First-principles data

We ran r²SCAN+rVV10 on Hf(MeCp)2Me(OMe) adsorbed on bare W(110) (molecular adsorption, coverage 0.67 nm⁻²) (remark: partly dissociated, with a bond stretched by over 18%; at best metastable, as a reacted form is lower in r2SCAN+rVV10) and found that its largest change in d(C–H) from the free to the adsorbed molecule is 0.086 Å.

We ran r²SCAN+rVV10 on RuCp2 adsorbed on bare C54-TiSi2(001) (coverage 0.64 per nm², intact) (remark: partly dissociated, with a bond stretched by over 18%; the thin slab distorts; the surface is metastable, as it has a lower form) and found that its largest change in d(C–H) from the free to the adsorbed molecule is 0.067 Å.

We ran r²SCAN+rVV10 on Hf(MeCp)2Me(OMe) adsorbed on bare Mo(110) (molecular adsorption, coverage 0.65 nm⁻²) (remark: partly dissociated, with a bond stretched by over 18%; at best metastable, as a reacted form is lower in r2SCAN+rVV10) and found that its largest change in d(C–H) from the free to the adsorbed molecule is 0.070 Å.

When Sn(NMe2)4 adsorbed on bare amorphous InGaZnO4 (molecular adsorption, coverage 0.86 nm⁻²) is calculated with r²SCAN+rVV10 (remark: one small patch, and a learned potential made the glass), the largest change in d(C–H) from the free to the adsorbed molecule is -0.015 Å.

We ran r²SCAN+rVV10 on Ta(NMe2)5 adsorbed on bare Rh(111) (molecular adsorption, coverage 1.01 nm⁻²) (remark: at best metastable, as a reacted form is lower in r2SCAN+rVV10) and found that its largest change in d(C–H) from the free to the adsorbed molecule is 0.023 Å.

We ran r²SCAN+rVV10 on W(NtBu)2(NMe2)2 adsorbed on bare Ru(0001) (molecular adsorption, coverage 0.63 nm⁻²) (remark: partly dissociated, with a bond stretched by over 18%; at best metastable, as a reacted form is lower in r2SCAN+rVV10) and found that its largest change in d(C–H) from the free to the adsorbed molecule is 0.042 Å.